Simulation summary

an O vacancy with added NH near the interface of SiO2 on the polar faces of 4H-SiC (model 3) (0.8 Å into the amorphous SiO2 from interface 1, the Si face, (0001), of 4H-SiC against SiO2) was studied in HSE06 hybrid DFT (remark: one site in one model; a metastable level; the passivant doesn't stay bonded at the defect; includes a wider rearrangement of the stack; its rebonding leaves an atom further out short of a bond; this method missed its lab check), where its +2/+1 CTL referenced to the 4H-SiC VBM equals 0.13 eV.